Simulation summary

K$_{3}$Eu$_{2}$TaO$_{6}$ [C2/m]; DFT-PBE; density 5.88 g/cm³; energy above competing phases 87 meV/atom; cohesive energy 5.08 eV/atom
CsNaMnF5 [Amm2]; r²SCAN+U; density 3.42 g/cm³; energy above competing phases 29 meV/atom
Ba$_{2}$HfTiS$_{6}$ [Cm]; r²SCAN+rVV10; density 4.78 g/cm³; energy above competing phases 36 meV/atom; cohesive energy 5.49 eV/atom
Ti$_{3}$BeBO [Cmcm]; DFT-PBE; density 4.52 g/cm³; energy above competing phases 31 meV/atom; cohesive energy 6.02 eV/atom; states at Fermi level 0.30 per eV per atom
NaFeF3 [Cmcm]; DFT (r2SCAN); density 3.89 g/cm³; energy above competing phases 29 meV/atom; cohesive energy 4.29 eV/atom
HfOsP [P$\bar{6}$2m]; DFT (r2SCAN); density 14.72 g/cm³; cohesive energy 6.91 eV/atom; states at Fermi level 0.615 per eV per atom
CaFe5O8 [I-4m2]; r²SCAN+U; density 4.57 g/cm³; energy above competing phases 63 meV/atom
Th$_{3}$RhIr$_{2}$P$_{3}$ [P6$_{3}$/mmc]; DFT (r2SCAN); density 11.85 g/cm³; energy above competing phases 8 meV/atom; cohesive energy 6.70 eV/atom; states at Fermi level 0.37 per eV per atom